{"formula": "surface reaction CH2C(O)CHC(CH2)O_ads → CH2C(O)CHC(CH)O_ads + H_ads on single-crystal Ru(0001)", "xc": "harmonic transition-state theory on rev-vdW-DF2", "remark": "this method missed its lab check on barriers", "log10 of the forward rate constant in s⁻¹ (200 °C)": 4.6, "log10 of the forward rate constant in s⁻¹ (300 °C)": 6.2, "log10 of the forward rate constant in s⁻¹ (400 °C)": 7.2, "log10 of the backward rate constant in s⁻¹ (300 °C, per site at unit coverages)": 8.4}
{"formula": "CO2/Si(100)-(2×1)-H (one H bonded to each dimer atom)", "case": "molecular adsorption, coverage 0.85 nm⁻²", "xc": "RPBE-D3//r2SCAN+rVV10", "remark": "not checked against measurements; at best metastable, as a reacted form is lower in r2SCAN+rVV10", "adsorption energy (negative if bound) [eV]": -0.14}